TiZrVTe6 (space group Cm), on the lattice of HfZrVTe6
functional: r2SCAN+rVV10
mean nearest-neighbour distance: 2.792 angstrom
mean Ti-site bond distance (CN = 6): 2.783 angstrom

tetragonal Co2GdGe2 (space group I4/mmm), on the lattice of NpCo2Ge2
functional: GGA-PBEsol
mean nearest-neighbour distance: 2.447 angstrom
mean Gd-site bond distance (CN = 16): 3.106 angstrom

orthorhombic GeHfO4 (space group Amm2)
functional: GGA-PBEsol
remark: doubtful
mean nearest-neighbour distance: 1.787 angstrom
unit cell dimension b: 5.988 angstrom

triclinic ordered AgInS1.5Te0.25Se0.25 (space group P1), on the lattice of Ag4Tl4S6TeSe
functional: r²SCAN
mean nearest-neighbour distance: 2.559 angstrom
mean In-site bond distance (CN = 4): 2.567 angstrom

Ni5CuP (space group P4/mmm), on the lattice of Pt5CuP
functional: r²SCAN
mean nearest-neighbour distance: 2.483 angstrom
average first-shell bond length around the Ni site: 2.638 angstrom

rhombohedral Pb3S4Se4W (space group R3m), on the lattice of WSn3S4Se4
functional: r²SCAN
mean nearest-neighbour distance: 2.561 angstrom
mean Pb-site bond distance (CN = 6): 2.785 angstrom

orthorhombic Ir7Nb5 (space group Pmm2), +2.4% uniaxial strain along [010], other dimensions held
functional: r²SCAN
mean nearest-neighbour distance: 2.756 angstrom
minimum distance from Ir to its nearest neighbors: 2.734 angstrom
distance from iridium to the furthest atom in its first coordination sphere: 2.998 angstrom

Zn2HgSe3 (space group P1), on the lattice of Zn2HgS3
functional: HSE06
mean nearest-neighbour distance: 2.411 angstrom
average first-shell bond length around the Se site: 2.452 angstrom